[r2SCAN+rVV10] CrNp2Te6Tl3 (C2/m): magnitude of the spin contribution to the chromium magnetic moment in the presence of SOC = 3.44 μ_B, magnitude of the spin contribution to the neptunium magnetic moment in the presence of SOC = 3.63 μ_B, net spin moment with SOC = 10.78 μB per formula unit